First-principles data

Crystal; Symmetry; Theory; Computed E_g [eV]
Na3As-type trilithium phosphide; -; HSE03; 1.16
TaNbO5; No. 107; RPBE; 1.39